* La3CBr6 (space group P-1): r²SCAN D_calc 4.37 g/cm3, signed distance to the hull of all other phases (positive above) 44 meV/atom, E_coh 4.70 eV/atom
* Ba3Ga2Ge4 (space group Cmcm): r²SCAN G 36 GPa, modulus of elasticity in tension 85 GPa
* Ti4TaN3 (space group Cmcm): r²SCAN E_form -1.50 eV/atom
* Hg3MoO4 (space group P2/c): r2SCAN+rVV10 D_calc 8.00 g/cm3, signed distance to the hull of all other phases (positive above) 89 meV/atom, E_coh 3.59 eV/atom
* Hf2ZrTiN4 (space group R-3m): PBEsol with the coupling to phonons Sommerfeld coefficient 10.76 mJ/(mol K²)
* NBrO3 (space group P212121): rev-vdW-DF2 atomic volume 16.1 A^3/atom
* Ta5Mo4B2 (space group Cmmm), spin-orbit: if heavy: the bands' velocities (r2SCAN, with PBEsol's spin-orbit correction) unscreened free-carrier plasma energy (r2SCAN meta-GGA, any SOC correction included) 5.35 eV
* La2NiOs3 (space group R-3m): first-order quasi-harmonic phonons in HSE06 (with r2SCAN's k-mesh correction) HSE06 volume at 300 K including vibrational effects 18.63 A^3/atom, absolute ratio of negative- to positive-Grüneisen mode contributions to thermal expansion at 300 K (HSE06) 0.00 %